compound  space group  system  method  lowest optical phonon frequency at Γ (imaginary shown as negative) [cm⁻¹]
Sc2ZnIn  Fm-3m  -  PBEsol  127.7
CdZn2SeTe2  P2  +1.2% uniaxial strain along [010]  r2SCAN  28.02